Simulation summary

According to DFT-HSE06, tetragonal YTiPt intermetallic in #129 (remark: without LO-TO splitting) has a highest phonon wavenumber at q = 0 (without LO–TO splitting) of 298 cm-1.
According to PET-OMAD-S (machine-learned potential), InGa2AlP4 in I-4 (remark: without LO-TO splitting) has a highest phonon wavenumber at q = 0 (without LO–TO splitting) of 412 cm-1.